First-principles data

At the DFT (PBEsol) level, intergranular diffusion of C along the Σ5 (210)[001] symmetrical tilt boundary in fcc Ir (remark: the same calculation in r2SCAN missed its lab check) shows a substitutional C energy relative to the most stable C site there of 0.57 eV and an excess energy of C on an interstitial site over the most favorable C configuration there of 0.00 eV. At the r2SCAN meta-GGA level, C diffusion along the Σ13 (431)[-111] symmetric tilt grain boundary in fcc Cu (remark: this method missed its lab check) shows a substitutional C energy relative to the most stable C site there of 0.00 eV and an excess energy of C on an interstitial site over the most favorable C configuration there of 0.01 eV. At the RPBE level, carbon diffusion along the CSL heterointerface of Rh(111) and Ta-terminated TaN(0001) in the WC structure (16:13 supercell match, relative rotation 13.9°, with the strain (1.5% and 1.5%) applied to TaN) (remark: the same calculation in r2SCAN missed its lab check; an idealized interface; metastable, as the host can rebuild around the defect) shows a substitutional C energy relative to the most stable C site there of 1.77 eV. According to DFT (PBEsol), C diffusion along the Σ3 (110) twist grain boundary in bcc Mo (remark: the same calculation in r2SCAN missed its lab check) has a substitutional C energy relative to the most stable C site there of 1.92 eV and an excess energy of C on an interstitial site over the most favorable C configuration there of 0.00 eV.